TiTaPtAl3 (space group Amm2), Au substituting for Pt, 1 in 6 by BEEF-vdW → density of states within about 0.4 eV of the Fermi level 0.467 states/eV per atom
Hf2TaRu (space group P4/mmm, #123), Hf-site Sc, 1-in-16 replacement by HSE06 → density of states within about 0.4 eV of the Fermi level 0.623 states/eV per atom
Mo4Se6TeS (space group P1) by OFR2 → density of states within about 0.4 eV of the Fermi level 0.288 states/eV per atom
Hf3GaN (space group Cmcm, #63) by r²SCAN+SOC → density of states within about 0.4 eV of the Fermi level 0.469 states/eV per atom
MgIn7 (space group Fm-3m, #225), neutral antisite Mg on the In sublattice (next to 12 In), 32 atoms/cell by PBEsol (remark: doubtful) → density of states within about 0.4 eV of the Fermi level 0.494 states/eV per atom
D019 MoCo3 (space group P63/mmc), Ni substituting for Mo, 1 in 6 by TM (remark: doubtful: the average over energy may be far from the value at the Fermi level itself, and can even change the other way) → density of states within about 0.4 eV of the Fermi level 0.922 states/eV per atom
Ba2RuFeO6 (space group Fm-3m, #225), O-site S, 1-in-24 replacement by LDA (remark: not the ground state; doubtful) → density of states within about 0.4 eV of the Fermi level 0.566 states/eV per atom, spin polarisation near the Fermi level 28.65 %, largest spin moment on one atom 3.545 μB
SrZrPI (space group R3m, #160) by r2SCAN (remark: doubtful: the average over energy may be far from the value at the Fermi level itself, and can even change the other way) → density of states within about 0.4 eV of the Fermi level 0.564 states/eV per atom
kotulskite (PdTe) (space group P6_3/mmc, #194) by HSE06 → density of states within about 0.4 eV of the Fermi level 0.400 states/eV per atom
Hf6ZrCN6 (space group R3m, #160), neutral Hf vacancy (site 3 of 6), 42 atoms/cell by r²SCAN+SOC → density of states within about 0.4 eV of the Fermi level 0.231 states/eV per atom
Ge5Si2C (space group Pm, #6), Ge-site Al (site 4 of 5), dopant: Al, 10% by N12 → density of states within about 0.4 eV of the Fermi level 0.186 states/eV per atom
ZrNi2Si2 (space group I4/mmm, #139), Ni-site Ge, 1-in-10 replacement by r²SCAN+rVV10 → density of states within about 0.4 eV of the Fermi level 0.426 states/eV per atom